We ran vdW-DF-cx on a (100) film of Ir₈Rh (~8 Å thick ({110} of the parent cubic lattice)) and found that its density of states within about 0.2 eV of the Fermi level is 1.164 states/eV per atom.
When the (001) surface of Ba2SnBi2 (space group Immm) (15.3 Å film) is calculated with HSE06 hybrid DFT, the calculated band gap is 0.0 eV.
When the (100) face of BaFeRhAs₂ (space group I4̄m2) (t_film = 6.0 Å) is calculated with PBEsol+DMFT, the largest lasting moment of a d shell in the paramagnet is 2.211 μB and the largest instantaneous moment of a d shell is 2.493 μB.
We ran DFT (PBEsol) on the (110) face of Ca₂YAg (space group P4mm) (t_film = 10.3 Å) and found that its work function is 3.0 eV.